Computed values

| compound | symmetry | system | functional | remark | result |
|---|---|---|---|---|---|
| Ta₅Si₃ | Fmmm, no. 69 | Cd_Ta (4-fold site), 1-in-20 replacement | HSE | - | near-Fermi-level density of states (DOS, window half-width ≈ 0.4 eV) 0.300 states/eV per atom |
| La₇Bi₃N₂ | Cmmm, no. 65 | - | r2SCAN+D4+SOC | - | atomic volume 28 A^3/atom |
| AgCuAl₂Se₄ | I-42m, no. 121 | (100) facet, 11.2 Å thick | HSE | - | valence band maximum below the vacuum level 6.2 eV |
| Ni₅Cu₄ | I4/mmm, no. 139 | (001) facet, 7.0 Å thick | GGA-PBEsol | - | mean nearest-neighbor separation 2.414 Å; film thickness measured between the outermost atomic centers 5.252 Å; shortest interatomic contact 2.390 Å |
| Fe₂CoNi₃ | P-3m1, no. 164 | (10-10) facet, 4.3 Å thick | HSE | doubtful: the cells may be in different spin or electronic states, so their differences needn't come from the stated change | near-Fermi-level density of states (DOS, window half-width ≈ 0.2 eV) 0.296 states/eV per atom; electron spin polarization in an energy window around E_F -20.89 %; max. atomic spin moment m_s 3.276 μ_B |
| ZnAlGaSe₄ | Imma, no. 74 | - | vdW-DF | - | alloy formation enthalpy from the Fd-3m parent compounds ZnGa₂Se₄ and ZnAl₂Se₄ 2.61 meV atom⁻¹ |
| Ba₃Zn₄Ge₂ | C2/m, no. 12 | Bᵢ×, simulation box of 27 atoms | GGA-PBEsol | - | near-Fermi-level density of states (DOS, window half-width ≈ 0.4 eV) 0.562 states/eV per atom |
| auricupride (AuCu₃) | - | Ga_Cu, 1-in-24 replacement | r2SCAN+rVV10+SOC | doubtful: it includes the strain energy of another functional's geometry | ΔE_sub -0.3 eV |